First-principles data

bare GaN(101̄0) following fluorine adsorption, 2.0 × 10¹⁴ cm⁻² F added, 0.99 nm² cell by r2SCAN+rVV10 (remark: from a provisional projection) => ICOHP(F-Ga), mean for added F bonded to 1 Ga -7.26 eV, average covalent bond order ICOBI between F and Ga for newly added F bonded to 1 Ga 0.68
unsupported (011) nanosheet comprising 8 cationic layers of orthorhombic Pca21-HfO₂, polar axis c, in-plane lattice relaxed, with areas as cut, with 1 × (OH⁻ added on the positive face and H⁺ added on the negative face) per 37 Å² cell by HSE06 on r2SCAN+rVV10 geometries (remark: not checked against measurements; rough, as the bare film leaves this phase) => energy of reaction of the pristine film with H₂O, per charge pair formed on its faces (negative if exothermic) 0.625 eV